Calculated properties

With binary-encounter-Bethe (BEB) theory on G0W0 levels//ωB97X-D3(BJ), we obtain for gaseous nPrOH (name: 1-propanol) (remark: not checked against measurements) an energy of the electron-impact ionisation cross-section maximum of 78 eV. Calculations on gaseous AlH(NCO) (name: hydrido(isocyanato)aluminium) with binary-encounter-Bethe (BEB) theory on G0W0 levels//ωB97X-D3(BJ) (remark: not checked against measurements) yield an energy of the electron-impact ionisation cross-section maximum of 73 eV. Calculations on gaseous GeH3(OiPr) (name: isopropoxygermane) with binary-encounter-Bethe (BEB) theory on G0W0 levels//ωB97X-D3(BJ) (remark: not checked against measurements) yield an energy of the electron-impact ionisation cross-section maximum of 73 eV. With binary-encounter-Bethe (BEB) theory on G0W0 levels//ωB97X-D3(BJ), we obtain for gaseous ZnH(NH2) (name: amidohydridozinc) (remark: not checked against measurements) an energy of the electron-impact ionisation cross-section maximum of 86 eV. Calculations on gaseous InH2(NHtBu) (name: (tert-butylamido)dihydridoindium) with binary-encounter-Bethe (BEB) theory on G0W0 levels//ωB97X-D3(BJ) (remark: not checked against measurements) yield an energy of the electron-impact ionisation cross-section maximum of 73 eV. Calculations on gaseous CCl2BrI (name: bromodichloroiodomethane) with binary-encounter-Bethe (BEB) theory on G0W0 levels//ωB97X-D3(BJ) (remark: not checked against measurements) yield an energy of the electron-impact ionisation cross-section maximum of 63 eV. Calculations on gaseous SnCl3(OMe) (name: trichloro(methoxo)tin) with binary-encounter-Bethe (BEB) theory on G0W0 levels//ωB97X-D3(BJ) (remark: not checked against measurements) yield an energy of the electron-impact ionisation cross-section maximum of 72 eV. Calculations on gaseous Ga(tBu)2 (name: bis(tert-butyl)gallium) with binary-encounter-Bethe (BEB) theory on G0W0 levels//ωB97X-D3(BJ) (remark: not checked against measurements) yield an energy of the electron-impact ionisation cross-section maximum of 70 eV. Calculations on gaseous SiCpCl3 (name: trichloro(cyclopentadienyl)silane) with binary-encounter-Bethe (BEB) theory on G0W0 levels//ωB97X-D3(BJ) (remark: not checked against measurements) yield an energy of the electron-impact ionisation cross-section maximum of 70 eV. Calculations on gaseous SeMe(iPr) (name: isopropyl(methyl)selenium) with binary-encounter-Bethe (BEB) theory on G0W0 levels//ωB97X-D3(BJ) (remark: not checked against measurements) yield an energy of the electron-impact ionisation cross-section maximum of 66 eV. With binary-encounter-Bethe (BEB) theory on G0W0 levels//ωB97X-D3(BJ), we obtain for gaseous SiCp (name: (cyclopentadienyl)silicon) (remark: not checked against measurements) an energy of the electron-impact ionisation cross-section maximum of 64 eV. With binary-encounter-Bethe (BEB) theory on G0W0 levels//ωB97X-D3(BJ), we obtain for gaseous Zn(NHMe)2 (name: bis(methylamido)zinc) (remark: not checked against measurements) an energy of the electron-impact ionisation cross-section maximum of 82 eV. Calculations on gaseous TeCl(NHtBu) (name: (tert-butylamido)chlorotellurium) with binary-encounter-Bethe (BEB) theory on Hartree-Fock orbitals with an ωB97M-V threshold (remark: not checked against measurements) yield an energy of the electron-impact ionisation cross-section maximum of 70 eV. Calculations on gaseous MgH(tBu) (name: (tert-butyl)hydridomagnesium) with binary-encounter-Bethe (BEB) theory on G0W0 levels//ωB97X-D3(BJ) (remark: not checked against measurements) yield an energy of the electron-impact ionisation cross-section maximum of 64 eV. Calculations on gaseous BH(AsH3) (name: (arsine)hydridoboron) with binary-encounter-Bethe (BEB) theory on G0W0 levels//ωB97X-D3(BJ) (remark: not checked against measurements; a ground state's spin is unsure; a species has a lower, rearranged form) yield an energy of the electron-impact ionisation cross-section maximum of 56 eV. Calculations on gaseous AlH2Me (name: dihydrido(methyl)aluminium) with binary-encounter-Bethe (BEB) theory on G0W0 levels//ωB97X-D3(BJ) (remark: not checked against measurements) yield an energy of the electron-impact ionisation cross-section maximum of 61 eV. Calculations on gaseous SnH2(NH3) (name: amminedihydridotin) with binary-encounter-Bethe (BEB) theory on G0W0 levels//ωB97X-D3(BJ) (remark: not checked against measurements) yield an energy of the electron-impact ionisation cross-section maximum of 53 eV. With binary-encounter-Bethe (BEB) theory on G0W0 levels//ωB97X-D3(BJ), we obtain for gaseous In(OH)2 (name: dihydroxoindium) (remark: not checked against measurements) an energy of the electron-impact ionisation cross-section maximum of 90 eV. Calculations on gaseous GaHEt (name: ethylhydridogallium) with binary-encounter-Bethe (BEB) theory on G0W0 levels//ωB97X-D3(BJ) (remark: not checked against measurements) yield an energy of the electron-impact ionisation cross-section maximum of 68 eV. With binary-encounter-Bethe (BEB) theory on G0W0 levels//ωB97X-D3(BJ), we obtain for gaseous GeF(OH) (name: fluoro(hydroxo)germanium) (remark: not checked against measurements) an energy of the electron-impact ionisation cross-section maximum of 88 eV. With binary-encounter-Bethe (BEB) theory on G0W0 levels//ωB97X-D3(BJ), we obtain for gaseous SiH2(OMe) (name: dihydrido(methoxo)silicon) (remark: not checked against measurements) an energy of the electron-impact ionisation cross-section maximum of 72 eV. With binary-encounter-Bethe (BEB) theory on G0W0 levels//ωB97X-D3(BJ), we obtain for gaseous Ga(CH2Ph)Cl2 (name: (benzyl)dichlorogallium) (remark: not checked against measurements) an energy of the electron-impact ionisation cross-section maximum of 72 eV. With binary-encounter-Bethe (BEB) theory on G0W0 levels//ωB97X-D3(BJ), we obtain for gaseous GeCl(NH2)3 (name: triaminochlorogermane) (remark: not checked against measurements) an energy of the electron-impact ionisation cross-section maximum of 72 eV. With binary-encounter-Bethe (BEB) theory on G0W0 levels//ωB97X-D3(BJ), we obtain for gaseous SiI3 (name: triiodosilyl radical) (remark: not checked against measurements) an energy of the electron-impact ionisation cross-section maximum of 52 eV. Calculations on gaseous CaS (name: calcium monosulfide) with binary-encounter-Bethe (BEB) theory on G0W0 levels//ωB97X-D3(BJ) (remark: not checked against measurements) yield an energy of the electron-impact ionisation cross-section maximum of 38 eV. Calculations on gaseous ZnCl2(CO) (name: carbonyldichlorozinc) with binary-encounter-Bethe (BEB) theory on G0W0 levels//ωB97X-D3(BJ) (remark: not checked against measurements) yield an energy of the electron-impact ionisation cross-section maximum of 80 eV. Calculations on gaseous N2O (name: nitrous oxide) with binary-encounter-Bethe (BEB) theory on G0W0 levels//ωB97X-D3(BJ) (remark: not checked against measurements) yield an energy of the electron-impact ionisation cross-section maximum of 99 eV. Calculations on gaseous BCl(NH2) (name: amidochloroboron) with binary-encounter-Bethe (BEB) theory on G0W0 levels//ωB97X-D3(BJ) (remark: not checked against measurements) yield an energy of the electron-impact ionisation cross-section maximum of 70 eV. With binary-encounter-Bethe (BEB) theory on G0W0 levels//ωB97X-D3(BJ), we obtain for gaseous AlMe2I (name: iododimethylaluminium) (remark: not checked against measurements) an energy of the electron-impact ionisation cross-section maximum of 60 eV. Calculations on gaseous NF2Cl (name: chlorodifluoroamine) with binary-encounter-Bethe (BEB) theory on G0W0 levels//ωB97X-D3(BJ) (remark: not checked against measurements) yield an energy of the electron-impact ionisation cross-section maximum of 98 eV. Calculations on gaseous AsH(OiPr)2 (name: diisopropoxyarsine) with binary-encounter-Bethe (BEB) theory on Hartree-Fock orbitals with an ωB97M-V threshold (remark: not checked against measurements) yield an energy of the electron-impact ionisation cross-section maximum of 79 eV.